Computed values

isolated neutral Kr–Hg atom pair, lowest electronic state found by scalar-relativistic r2SCAN -> HOMO energy at 0.8 Å -2.55 eV, HOMO energy at 0.9 Å -2.91 eV, HOMO energy at 1 Å -3.16 eV, HOMO energy at 1.1 Å -3.34 eV, HOMO energy at 1.2 Å -3.45 eV, HOMO energy at 1.3 Å -3.53 eV
isolated neutral Cu–Rh atom pair, lowest electronic state found, head-on collision, by centre-of-mass energy by scalar-relativistic MP2 (remark: not checked against measurements) -> distance of closest approach at 1000 eV 0.608 Å, distance of closest approach at 3000 eV 0.437 Å
wurtzite gallium nitride [P6$_{3}$mc, #186], complex formed by B replacing Ga and a missing Ga atom, charge -1, spin 1, about C1 symmetry, nucleus: N with 3 Ga at 1.92 to 1.93 Å, 3.63 Å from the atom with the most spin by PBEsol on HSE06 geometries -> a$_{iso}$(¹⁴N) 11.8 MHz, nitrogen-14 anisotropic hyperfine parameter (A∥ − a)/2 14.1 MHz, e²Qq/h (¹⁴N) 2.19 MHz, spin density integrated over the atom's Voronoi cell 0.623 electrons
cubic boron phosphide, Si replacing P, charge -1, no free-carrier scattering by HSE06 (partly with r2SCAN force constants) + T-matrix and Boltzmann transport (remark: the same calculation in r2SCAN missed its lab check on dopants that give free carriers; the change in the bonds probably reaches beyond the atoms calculated) -> number density of defects degrading the 300 K lattice thermal conductivity by 10% 1.5e+20 cm^-3
interstitial Cu in amorphous Na$_{2}$Si$_{2}$O$_{5}$, charge 0, mean over cells' lowest sites by r2SCAN (remark: a learned potential made the glass; charge or spin leaves the guest in some cells) -> Bader charge of Cu 0.25 e, total spin moment of the cell 1 μ_B
gaseous CF4, name: carbon tetrafluoride by ωB97X-D3(BJ) -> zero-point energy 0.467 eV, smallest harmonic wavenumber 430 1/cm, maximum harmonic wavenumber ν̃_max 1289 1/cm
Mo((CH3)3CN)2(N(CH3)2)(NH2) adsorbed on Mo/N-terminated β-Mo2N(001) by rev-vdW-DF2 -> shortest bond between an Mo atom of the adsorbate and an Mo atom of the surface 2.75 Å, shortest N-Mo distance (adsorbate N, surface Mo) 2.02 Å, carbon–carbon bond length in the adsorbate 1.54 Å, longest Mo–N bond in the adsorbed species 2.18 Å, C–N bond length in the adsorbate 1.47 Å
O at the Rh Σ3 (112)[1$\bar{1}$0] symmetric tilt GB (fcc), one solute atom per 0.71 nm² by r2SCAN (remark: only its sign was checked against measurements) -> solute-induced change in the work of separation per solute atom in the Rice-Wang model, solute staying where cleavage leaves it (negative = embrittling) -2.05 eV, ΔW$_{sep}$ per unit area, no solute redistribution after cleavage -0.46 J m-2
gas-phase ion-pair formation e⁻ + PMe2(NEt2) → PMe2⁻ + NEt2⁺ (rearranged) + e⁻ by B2GP-PLYP-D3(BJ)//ωB97X-D3(BJ) (remark: not checked against measurements) -> 0 K thermochemical threshold energy 7.45 eV
gaseous AlMeBr, name: bromo(methyl)aluminium by ωB97M-V//ωB97X-D3(BJ) -> Al 3s component of the MO hosting the attached electron after geometry relaxation of the anion 40 %, Al 3p component of the MO hosting the attached electron after geometry relaxation of the anion 27 %, C 2p component of the MO hosting the attached electron after geometry relaxation of the anion 12 %, Br 4p component of the MO hosting the attached electron after geometry relaxation of the anion 8 %, proportion of the additional electron's orbital in the relaxed negative ion not described by the free atoms' occupied shells 7 %, root-mean-square (RMS) radius of the orbital occupied by the extra electron in the geometry-optimized anion 2.1 Å
t-phase Hf$_{0.5}$Zr$_{0.5}$O$_{2}$ (space group P42/nmc) with 3.12 cation% Y and 3.12 cation% Ta, stress-free, one quasi-random Hf15Zr15YTaO64 cell by r2SCAN+rVV10 (remark: not checked against measurements) -> average ion-clamped dielectric constant ε$_{∞}$ 4.93
Sb_2 on single-layer WSe$_{2}$, lowest form found, unreacted with the surface by r2SCAN+rVV10 (remark: this method missed its lab check) -> binding energy per atom relative to isolated adatoms (positive = bound) 1.33 eV, energy cost of splitting off one atom as an isolated adatom 2.67 eV, average energy per atom needed to remove all atoms of the cluster from the surface to vacuum as free atoms 1.58 eV
SiO$_{2}$ (amorphous, Si-CH$_{3}$ coverage 4.1 nm⁻²), O atom (in C3H6O2; bonded to C, and to Si of the surface) of reacted EtCOOH (turned into C4H9O2 (with CH3 from the slab, on Si)), coverage 0.69 per nm² by HSE06 ΔSCF on r2SCAN+rVV10 geometries (remark: not checked against measurements; one small patch, and a learned potential made the glass; other products may be lower) -> core-level O 1s binding-energy shift (relative to O bonded to C in gaseous EtCOOH) -1.06 eV
Al$_{3}$Y [P6$_{3}$/mmc, #194], 0.2 at.% excess Y by RPBE + transition-state theory with r2SCAN vibrations (remark: the same calculation in r2SCAN missed its lab check on diffusion in compounds; a lower path may exist) -> Arrhenius activation energy of the c-axis mass-transport diffusion coefficient of Y (not the tracer coefficient) at 300 °C 1.35 eV, log10 D_Y (cm²/s) at 100 °C, ∥ c, net transport, not tracer -22.6, log10 D_Y (cm²/s) at 300 °C, ∥ c, net transport, not tracer -16.2, log10 D_Y (cm²/s) at 400 °C, ∥ c, net transport, not tracer -14.5
adsorbed C$_{2}$H$_{2}$ on Si-terminated Mo$_{3}$Si(110) by detailed balance with unit sticking on rev-vdW-DF2 (remark: this method missed its lab check on binding energies) -> lg(k$_{des}$/s⁻¹) at T = 200 °C -6.9, lg(k$_{des}$/s⁻¹) at T = 300 °C -2.8, lg(k$_{des}$/s⁻¹) at T = 400 °C 0.1
reaction Ru(Me-amd)(CO)* → Ru(Me-amd)* + CO* on Al-terminated RuAl(100), Me-amd: N,N'-dimethylacetamidinate by rev-vdW-DF2 -> Ru–C distance in the transition state, breaking bond 3.30 Å, ν‡ (magnitude of the imaginary frequency, fixed slab) 52 1/cm, transition-state net Bader charge of the adsorbate -2.62 e, ZPE correction to the forward barrier -0.06 eV
O vacancy near the interface of amorphous Al$_{2}$O$_{3}$ on bixbyite In$_{2}$O$_{3}$(001), 5.2 Å into the amorphous Al2O3 from interface 1, at a site bonded to 3 Al, Fermi level at the VBM of bixbyite In2O3, against O2 molecules by HISS (remark: one site in one model; the defect moves or rebonds away from this site; not converged with the cell's size; not checked against measurements) -> formation energy, charge state +1 2.41 eV
Br-covered Ru(0001) at a coverage of 5.3 Br atoms/nm², starting from the clean surface, reaction Br(g) → Br(surface), 0.76 nm² cell by RPBE//r2SCAN+rVV10 (remark: r2SCAN+rVV10 missed its lab check) -> coverage-averaged reaction energy, 0 → this coverage -3.06 eV
a-In-Zn-O (cation ratio In:Zn = 2:1), In atom (bonded to 6 O; 3.78 Å from the defect) at an O vacancy holding two H (charge +2; as one H on metal and a hydroxyl; the missing O was bonded to 2 In and 2 Zn; nearest metals In at 2.0 Å, Zn at 2.1 Å, In at 2.7 Å, Zn at 3.3 Å and Zn at 3.4 Å) by HSE06 on r2SCAN geometries (remark: such values missed their lab check, which had only other elements; a learned potential made the glass) -> C_Q(¹¹⁵In) -183 MHz
β-Si3N4(10-10) with 4.5 NH2 and 4.5 NH per nm², etch step (*N)3Si(NH2) + HF(g) + HF(g) → (*N)3SiF + HF(g) + NH3(g) (HF replacing NH2, with a second HF as the proton's relay), 1.32 nm² cell by r2SCAN+rVV10 -> outward surface dipole change per cell from before to after the step, with any gas-phase product removed -0.15 e Å
amorphous form of InGaZnO$_{4}$, O atom (neighbours Ga at 1.87 Å (which has 4 O), Ga at 1.93 Å (4 O), Ga at 1.93 Å (4 O)), defect-free, quenched sample 3, 1 eV broadening, energy scale calibrated to ZnO's measured peak by r2SCAN with a full core hole (remark: such values missed their lab check; a learned potential made the glass) -> photon energy at which the O K-edge absorption cross section first reaches 0.25 Mb 532.97 eV, O K-edge XAS centroid (528–548 eV) 538.72 eV, O K-edge XANES peak energy (peak 1 of 3) 534.5 eV, E$_{peak}$ (O K-edge XAS, 2nd of 3 peaks) 540.9 eV, E$_{peak}$ (O K-edge absorption, peak 3 of 3) 545.4 eV
gas-phase ion-pair formation e⁻ + HfH(iPr)3 → Hf(iPr)3⁺ (rearranged) + H⁻ + e⁻ by PBE0-D3(BJ)//ωB97X-D3(BJ) (remark: not checked against measurements) -> 0 K thermochemical threshold energy 7.76 eV
gas-phase reaction GaMe2(OSiH3) → GaMe(OSiH3) + Me by ωB97M(2)//PBE0-D3(BJ) (remark: not checked against measurements) -> BDE_298 317.7 kJ mol⁻¹
the reaction Al(CH3)3* → Al(CH3)2* + CH3* on Al-terminated θ-CuAl2(001) by RPBE//rev-vdW-DF2 -> E$_{TS}$ − E$_{IS}$, with the adsorbed reactant as initial state 0.29 eV, transition-state energy relative to the gas-phase reactant 0.08 eV